Simulation summary

Formula  Space group  Case  Functional  Remark  Result  experimental value
tetragonal Ag3H2F  I4/mmm, tetragonal  -  HSE06  -  lowest optical phonon at the zone centre (negative if imaginary) -285.5 cm⁻¹  -
RbKH2  R3m  -  HSE06  -  calculated smallest direct gap 4.228 eV  -
IrSi2  Pnnm  -  r2SCAN  -  density 8.832 g/cm³; mean distance to the nearest neighbour 2.410 Å; lattice constant a 5.711 Å; lattice constant b 5.795 Å; lattice constant c 2.823 Å; mean distance from the Ir site to its 8 nearest neighbours 2.528 Å  -
tetragonal Zr2Hf2C  P4/mmm, tetragonal  -  SevenNet-0 (machine-learned potential)  -  formation energy -0.4 eV/atom  -
orthorhombic ordered Cs0.25Rb0.5K0.25F  Imm2, orthorhombic  -  PBE0  without LO-TO splitting  highest zone-center phonon frequency 294 cm-1  -
PdF2-type MgF2  -  at 4 GPa  r2SCAN  -  lattice constant a 4.867 Å; density 3.589 g/cm³; mean distance to the nearest neighbour 1.988 Å; shortest distance from Mg to its first shell of neighbours 1.988 Å; longest distance from Mg to its first shell of neighbours 1.988 Å; change in volume -3.060 %  MgF2 (P42/mnm) at ambient pressure: density = 3.148 g/cm³ (theoretical density)
CaInFeF6  P312  -  r²SCANh  -  volume 18 Å³/atom  -
Ti2InGa  P4/mmm  -  LAK  -  density of states within about 0.2 eV of the Fermi level 0.649 states/eV per atom; mean Fermi velocity 3.695 10⁵ m/s  -
cubic Cd2AgSc  Fm-3m, cubic  -  PBEsol  -  bulk modulus 97 GPa  -
tetragonal GePbS4  I-4, tetragonal  -  PBEsol  -  calculated band gap 0.9 eV  -
CGeSi4  P3m1  -  rMGGAC  -  density of states within about 0.2 eV of the Fermi level 0.048 states/eV per atom  -
orthorhombic ordered K2Si0.5Ge0.5P2  I222, orthorhombic  +2% [001] uniaxial strain  r2SCAN  -  static dielectric constant 9  -